Simulation summary

## ScInAl2N4 (space group P3m1)
HSE results
theoretical minimum direct band gap: 2.717 eV

## LiMn3Fe4O12 (space group Im-3)
PBE+U results
magnetic moment: 1.5 μ_B/atom

## SrFeSnBi (space group I4/mmm)
GGA-PBEsol results
E_form: -0.2 eV/atom

## NbSnO4 (space group R-3m)
GGA-PBEsol results
near-Fermi-level density of states (DOS, window half-width ≈ 0.2 eV): 0.307 states/eV per atom